{"compound": "Ba2IrO4", "space_group": "#139", "system": "Sn-on-Ir substitution (SnIr), 1 in 5", "method": "PET-OMat-S (machine-learned potential)", "substitution energy [eV]": -3.27}
{"compound": "CsRb3K2As2", "space_group": "P3m1", "system": "Ba substituting for Cs, 1 in 4", "method": "MS1", "remark": "doubtful: it includes the strain energy of another functional's geometry", "substitution energy [eV]": -0.42}
{"compound": "antiperovskite Mn4N", "system": "Ag-on-Mn substitution (AgMn) (12-fold site), 1 in 32", "method": "optPBE-vdW", "remark": "doubtful: it includes the strain energy of another functional's geometry", "substitution energy [eV]": -0.43}
{"compound": "L12 TaRh3", "space_group": "#221", "system": "Na-on-Ta substitution (NaTa), 1 in 8", "method": "r2SCAN", "substitution energy [eV]": 3.60}
{"compound": "ZrF4", "space_group": "#141", "system": "Hf-on-Zr substitution (HfZr), 1 in 8", "method": "PBEsol", "substitution energy [eV]": -0.09}
{"compound": "Mo3Cu4Al4", "space_group": "#8", "system": "Co-on-Cu substitution (CoCu) (site 4 of 4), 1 in 12", "method": "r2SCAN", "substitution energy [eV]": 0.09}
{"compound": "CeIrAlH2", "space_group": "#194", "system": "F-on-H substitution (FH), 1 in 12", "method": "HSE06", "remark": "doubtful: the cells may be in different spin or electronic states, so their differences needn't come from the stated change", "substitution energy [eV]": -7.70}
{"compound": "NbS2Br2", "system": "Te-on-Br substitution (TeBr) in a sheet, 1 in 12", "method": "WC", "remark": "doubtful: it includes the strain energy of another functional's geometry", "substitution energy [eV]": 2.08}
{"compound": "Hg3As2Cl2", "space_group": "#2", "system": "Se-on-Cl substitution (SeCl), 1 in 10", "method": "SevenNet-l3i5+D3(BJ) (machine-learned potential)", "substitution energy [eV]": 1.03}
{"compound": "Rb2Mg3GeP4", "space_group": "#21", "system": "C-on-P substitution (CP), 1 in 16", "method": "SevenNet-0 (machine-learned potential)", "substitution energy [eV]": 3.24}
{"compound": "Mn5Si3", "space_group": "#193", "system": "Sn-on-Si substitution (SnSi), 1 in 12", "method": "r2SCAN", "remark": "doubtful: the cells may be in different spin or electronic states, so their differences needn't come from the stated change", "substitution energy [eV]": -7.72}
{"compound": "BaSr4Ca4", "space_group": "I4/mmm", "system": "K substituting for Sr, 1 in 12", "method": "PBEsol", "substitution energy [eV]": 0.46}
{"compound": "CaPt2O4", "space_group": "#131", "system": "Cu-on-Pt substitution (CuPt), 1 in 8", "method": "r2SCAN", "substitution energy [eV]": 0.04}
{"compound": "InGa2Al5As8", "space_group": "#8", "system": "Zn-on-Al substitution (ZnAl) (site 1 of 5), 1 in 10", "method": "PBEsol", "substitution energy [eV]": 1.06}
{"compound": "ordered Ti5Ge1.5Si1.5", "space_group": "#189", "system": "Ga-on-Si substitution (GaSi), 1 in 6", "method": "HSE06", "substitution energy [eV]": 0.92}
{"compound": "SnGe2", "space_group": "Cm", "system": "As substituting for Ge (site 6 of 8), 1 in 24", "method": "HSE06", "remark": "doubtful: it includes the strain energy of another functional's geometry", "substitution energy [eV]": 0.50}
{"compound": "Mg2SiO4", "space_group": "#164", "system": "Fe-on-Si substitution (FeSi), 1 in 6", "method": "MS2", "remark": "doubtful: it includes the strain energy of another functional's geometry", "substitution energy [eV]": 6.19}
{"compound": "TiSnPt2Se8", "space_group": "#2", "system": "Sb-on-Pt substitution (SbPt), 1 in 4", "method": "rVV10", "substitution energy [eV]": 0.63}
{"compound": "Hf3Zr4TiN8", "space_group": "#166", "system": "Se-on-N substitution (SeN) (next to 3 Hf and 3 Zr), 1 in 16", "method": "HSE06", "substitution energy [eV]": 5.05}
{"compound": "Y2ZnMnO6", "space_group": "C2/m", "system": "Fe substituting for Mn, 1 in 4", "method": "HSE06", "substitution energy [eV]": 1.70}
{"compound": "InGa3N2As2", "space_group": "#6", "system": "Se-on-As substitution (SeAs) (next to 3 Ga and 1 In), 1 in 8", "method": "PBEsol", "substitution energy [eV]": -0.58}
{"compound": "Nb5C4N", "space_group": "#166", "system": "O-on-N substitution (ON), 1 in 4", "method": "r2SCAN+D3(BJ)", "remark": "doubtful: it includes the strain energy of another functional's geometry", "substitution energy [eV]": -1.70}
{"compound": "Ru2Al3", "space_group": "I4/mmm", "system": "Ti substituting for Al (next to 6 Al and 8 Ru), 1 in 15", "method": "HSE06", "remark": "doubtful: it includes the strain energy of another functional's geometry", "substitution energy [eV]": -0.53}
{"compound": "RuIr3", "space_group": "#187", "system": "Pt-on-Ir substitution (PtIr) (next to 12 Ir), 1 in 27", "method": "HSE06", "remark": "doubtful: it includes the strain energy of another functional's geometry", "substitution energy [eV]": 0.23}
{"compound": "NbIr3", "space_group": "#221", "system": "Mo-on-Ir substitution (MoIr), 1 in 24", "method": "PBEsol", "substitution energy [eV]": 0.95}
{"compound": "Sr3V2O8", "space_group": "#166", "system": "Nb-on-Sr substitution (Nb_Sr) (10-fold site), 1 in 6", "method": "mBEEF", "remark": "doubtful: it includes the strain energy of another functional's geometry", "substitution energy [eV]": 6.09}
{"compound": "NiAu2In", "space_group": "#123", "system": "Cu-on-Au substitution (CuAu), 1 in 16", "method": "PET-OMat-S (machine-learned potential)", "substitution energy [eV]": 0.10}
{"compound": "GaAl3P2As2", "space_group": "#115", "system": "In-on-Al substitution (InAl) (next to 4 As), 1 in 12", "method": "TPSS", "remark": "doubtful: it includes the strain energy of another functional's geometry", "substitution energy [eV]": 0.78}
{"compound": "ordered Si0.5Ge0.375Sn0.125", "space_group": "#5", "system": "Sb-on-Sn substitution (SbSn), 1 in 6", "method": "LDA", "remark": "doubtful", "substitution energy [eV]": 0.38}
{"compound": "RhPt2", "space_group": "#139", "system": "Pd-on-Rh substitution (PdRh), 1 in 9", "method": "HSE06", "substitution energy [eV]": 0.08}
{"compound": "hafnon (HfSiO4)", "system": "Cu-on-Hf substitution (CuHf), 1 in 8", "method": "r2SCAN+rVV10", "substitution energy [eV]": 13.80}
{"compound": "ordered In3Se1.5S2.5", "space_group": "#160", "system": "P-on-S substitution (PS) (site 1 of 3), 1 in 10", "method": "HSE06", "remark": "doubtful: it includes the strain energy of another functional's geometry", "substitution energy [eV]": -0.35}